Calculated properties

a-InGaZnO (In:Ga:Zn = 3:2:1), O atom (bonded to 3 In and 1 Ga; 2.31 Å from the defect) at interstitial H (charge +1; as a hydroxyl; nearest metals Ga at 2.4 Å, In at 2.5 Å, In at 2.8 Å, In at 2.9 Å and In at 3.0 Å) by HSE06 on r2SCAN geometries (remark: such values missed their lab check; a learned potential made the glass) → ¹⁷O C_Q 4.25 MHz
a-InGaZnO (In:Ga:Zn = 10:1:1), O atom (bonded to 3 In and 1 Ga at 1.84 to 2.36 Å), defect-free quenched configuration #7 by r²SCAN (remark: such values missed their lab check; a learned potential made the glass) → ¹⁷O C_Q -2.24 MHz, electric-field-gradient (EFG) asymmetry η 0.31
a-InGaZnO (In:Ga:Zn = 1:1:2), O atom (bonded to 3 In; 3.25 Å from the defect) at interstitial H (charge +1; as a hydroxyl; nearest metals Zn at 2.4 Å, Zn at 2.4 Å, Zn at 2.5 Å, In at 2.7 Å and Zn at 2.8 Å) by LAK on r2SCAN geometries (remark: such values missed their lab check; a learned potential made the glass; includes a lasting rearrangement of the glass) → ¹⁷O C_Q 5.74 MHz
a-GaZnO (Ga:Zn = 1:2), O atom (bonded to 3 Ga at 1.84 to 1.95 Å), defect-free quenched configuration #6 by r²SCAN (remark: such values missed their lab check; a learned potential made the glass) → ¹⁷O C_Q 5.81 MHz, electric-field-gradient (EFG) asymmetry η 0.28